With PBEsol, we obtain for KFeAgF6 (C2) a lowest optical phonon frequency at Γ (imaginary shown as negative) of 53.48 1/cm.
Calculations on InGaSeTe (P3m1, no. 156) with rVV10 (remark: doubtful: it relaxed to a cell whose proportions differ from the given one's by over 8%) yield a lowest optical phonon frequency at Γ (imaginary shown as negative) of 40.60 1/cm.